Calculated properties

the gas-phase dissociative electron attachment e⁻ + AuMe2 → AuMe + CH3⁻ by B2GP-PLYP-D3(BJ)//ωB97X-D3(BJ) (remark: not checked against measurements) => 0 K thermochemical threshold energy 1.09 eV
gas-phase electron-impact dissociative ionization e + RuBr(CO)₂ → Ru(CO)₂⁺ + Br + 2e by PBE0-D3(BJ)//ωB97X-D3(BJ) (remark: not checked against measurements) => 0 K thermochemical threshold energy 10.96 eV
gas-phase dissociative electron attachment e⁻ + Co(allyl)(CO)3 → Co(CO)3 + allyl⁻ by B2GP-PLYP-D3(BJ)//ωB97X-D3(BJ) (remark: not checked against measurements; the double hybrid and the other functionals disagree; spin-contaminated) => 0 K thermochemical threshold energy 3.73 eV
gas-phase dissociative ionization e⁻ + In(MeCp) → In⁺ + MeCp + 2 e⁻ by PBE0-D3(BJ)//ωB97X-D3(BJ) (remark: not checked against measurements) => 0 K thermochemical threshold energy 8.82 eV